Compound & Symmetry & Case & Theory & Remark & Result \\
\hline
tetragonal Ru$_3$Sc$_5$ & #123 & - & r2SCAN & - & bulk modulus B 95 GPa \\
CsBa(O2)2 & I41/amd & - & r2SCAN & - & magnetization M 0.2 Bohr magnetons per atom \\
orthorhombic AlHo$_2$Si$_2$ & #71 & - & r2SCAN & - & mean Bader effective charge Q$_B$ of Ho 1.41 e; mean Bader effective charge Q$_B$ of Al 0.79 e; mean Bader effective charge Q$_B$ of Si -1.80 e \\
orthorhombic Ni$_2$S$_2$Sc$_7$ & #44 & - & r2SCAN & metallic, and in good metals electrons carry most of the heat & B/G ratio 1.93; compressional wave velocity 6.11 km/s; shear sound velocity 3.38 km/s; mean acoustic wave velocity 3.77 km/s; Debye temperature 422 K; minimum lattice contribution to the thermal conductivity 1.0 W/m-K \\
rhombohedral In$_2$La$_2$Mg$_{15}$ & #166 & - & r2SCAN & - & dip position in the reflection spectrum 490 nm; reflectivity at the dip wavelength 69 % \\
orthorhombic Al$_5$Pd$_2$Y & #71 & - & r2SCAN & - & ε′(633 nm) 2.2; ε″(633 nm) 25 \\
LiP7 & I41/acd & - & HSE06 & - & calculated minimum direct energy gap 2.42 eV; calculated band gap including spin-orbit coupling 2.39 eV \\
orthorhombic InLa$_3$Y & #63 & - & r2SCAN & - & electronic DOS at the Fermi energy 1.37 per eV per atom \\
orthorhombic GeRbSnTe$_3$ & #63 & - & r2SCAN+rVV10 & - & ε′(633 nm) 10; ε″(633 nm) 8.9 \\
gamma-tritin tetranitride & - & 119Sn Mössbauer spectrum & r2SCAN & - & ⟨δ⟩ relative to CaSnO$_3$ or SnO$_2$ 0.68 mm/s \\
VB & I41/amd & - & r2SCAN & - & imaginary dielectric function ε$_2$ (interband only) at 0.5 eV 61; imaginary dielectric function ε$_2$ (interband only) at 0.75 eV 50; imaginary dielectric function ε$_2$ (interband only) at 1 eV 38; imaginary dielectric function ε$_2$ (interband only) at 1.25 eV 29; imaginary dielectric function ε$_2$ (interband only) at 1.5 eV 26; imaginary dielectric function ε$_2$ (interband only) at 2 eV 23 \\
monoclinic C$_4$H$_4$CuN$_2$O$_4$Re & #14 & - & r2SCAN+rVV10 & - & conduction-band effective mass 3° off the bc-plane normal 1.6 m0; conduction-band effective mass at 3° from the c axis 2.9 m0; effective electron mass in the b direction 3.3 m0 \\